Q: What does DFT (r2SCAN) give for Ge3 Ir2 Mo1 [Pmc21]?
A: The mean Bader basin volume V_Bader of Mo is 15.0 Å3, the mean Bader basin volume V_Bader of Ir is 18.5 Å3 and the mean Bader basin volume V_Bader of Ge is 14.0 Å3.

Q: What does r2SCAN+rVV10 give for BaScTe3 [Pnma]?
A: The free-carrier plasma frequency is 1.99 eV, the root-mean-square Fermi velocity is 3.29 ×10⁵ m/s, the ρλ is 43.3 ×10⁻¹⁶ Ω m², the lowest Drude plasma frequency is 1.47 eV, the maximum plasma energy ħω_p is 2.67 eV and the ρλ along the most favorable axis is 24.4 ×10⁻¹⁶ Ω m².

Task: estimate the r2SCAN+rVV10 result for C32H28Co3N6O10 [P-1].
Answer: electron effective mass me* at 7° from a 3.3 mₑ and effective electron mass at 7° to the b* axis 7.7 mₑ

Task: estimate the r2SCAN shifted to the HSE06 gap+SOC result for Au1 Br2 K1 [R-3m].
Answer: absorption threshold for vertical transitions at α = 1 μm⁻¹ 4.88 eV, calculated absorption onset energy minus bandgap 0.77 eV, absorption threshold for vertical transitions at α = 10 μm⁻¹ 5.49 eV, direct absorption coefficient at 589 nm 0.00 per μm and theoretical maximum power conversion efficiency of a 0.5 μm thick solar cell from direct absorption 0.0 %

Q: What does DFT (r2SCAN) give for Ge1 Hf2 Sb1 [R3m]?
A: The position of the reflectivity dip is 460 nm and the reflectance at the dip minimum is 43 %.

Q: What does DFT (r2SCAN) give for Nb3 O24 P6 Sb1 [Pc]?
A: The enthalpy of formation is -2.48 eV/atom.

Q: What does r2SCAN shifted to the HSE06 gap give for B6 Ho1 O18 Sc1 Sr6 [R-3]?
A: The ordinary refractive index at 589 nm is 1.73 and the refractive index n in the crystallographic c direction at λ = 589 nm is 1.74.

Task: estimate the DFT (r2SCAN) result for In1 Mg2 Pd2 [Immm].
Answer: free-carrier plasma frequency 6.38 eV, root-mean-square Fermi velocity 9.30 ×10⁵ m/s, ρλ 12.1 ×10⁻¹⁶ Ω m², lowest Drude plasma frequency 4.87 eV, maximum plasma energy ħω_p 7.84 eV and ρλ along the most favorable axis 8.46 ×10⁻¹⁶ Ω m²

Q: What does r2SCAN+rVV10 give for Ba5 O1 P2 Se1 [Cmc21]?
A: The conduction-band density-of-states effective mass is 0.45 mₑ, the 300 K effective density of conduction-band states NC is 7.6e+18 per cm³, the energy separation to the next conduction band is 0.71 eV, the mh is 0.75 mₑ, the hole DOS mass mdh is 0.86 mₑ and the NV (300 K) is 2e+19 per cm³.

Q: What does r2SCAN+rVV10 give for La5NiTe2 [Pbam]?
A: The bulk modulus −V(∂P/∂V) is 47.5 GPa.

Q: What does DFT (r2SCAN) give for Eu1 Mg1 Zn1 [P-62m]?
A: The nearest-neighbour bond length d(Mg–Zn) is 2.91 Å and the nearest-neighbour bond length d(Eu–Zn) is 3.15 Å.

Q: What does DFT (r2SCAN) give for Cu6Hg3Sb4S12 [R3]?
A: The modulus of rigidity (G) is 24.1 GPa, the Young's modulus is 63.6 GPa, the lateral contraction ratio ν is 0.32, the volumetric mass density is 5.66 g/cm³, the bulk modulus −V(∂P/∂V) is 58.5 GPa and the elastic anisotropy index Aᵁ is 0.76.
Experiment gives Cu6Hg3Sb4S12 (R3) a density of 5.88 g/cm³ (gruzdevite, calculated from X-ray cell).

Q: What does DFT (r2SCAN) give for Bi1 Cs1 F6 Mg1 [Imma]?
A: The mean net atomic charge of Cs from Bader analysis is 0.94 e, the mean net atomic charge of Bi from Bader analysis is 2.25 e, the mean net atomic charge of Mg from Bader analysis is 1.79 e and the mean net atomic charge of F from Bader analysis is -0.83 e.

Q: What does r2SCAN+rVV10 give for Sn3IrS8 [C2/m]?
A: The Sn 5s partial density of states at the Fermi level per eV per Sn atom is 0.017, the Sn 5p partial density of states at the Fermi level per eV per Sn atom is 0.029, the Ir 5d partial density of states at the Fermi level per eV per Ir atom is 0.83 and the S 3p partial density of states at the Fermi level per eV per S atom is 0.46.

Task: estimate the r2SCAN+rVV10 result for Br8 Mg3 Pb1 [R-3m].
Answer: conduction-band density-of-states effective mass 1.5 mₑ, 300 K effective density of conduction-band states NC 4.8e+19 per cm³, energy separation to the next conduction band 0.16 eV, mh 1.4 mₑ, hole DOS mass mdh 6.4 mₑ and NV (300 K) 4e+20 per cm³

Task: estimate the DFT (r2SCAN) result for Rh2MnIn [P4/mmm].
Answer: color coordinate L* 77, CIE a* -1, b* coordinate in CIELAB colour space 8 and chroma in the CIE L*a*b* colour space 8